First-principles data

MnFe3Ni2 (C2/m), (001) surface plane, slab thickness = 15.6 Å
functional: GGA-PBEsol
remark: doubtful
net magnetization: 1.27 Bohr magnetons per atom